Calculated properties

Compound & Space group & System & Functional & Density of states N(E) averaged over approximately E_F ± 0.2 eV [states/eV per atom] & Average v_F [10⁵ m/s] & E_strain [meV/atom] & Axial stress under uniaxial loading (tensile positive) [GPa] \\
\hline
Ru2 V1 Zn1 & P4/mmm, #123 & -0.5% uniaxial strain parallel to [110] & DFT (PBEsol) & 0.681 & 3.529 & 0.283 & -1.454 \\